Computed values

The (110) surface of TaO2 in I41/a (3.4 Å film) was studied in SG4 (remark: doubtful: it includes the strain energy of another functional's geometry), where its specific surface energy equals 1.25 J/m2.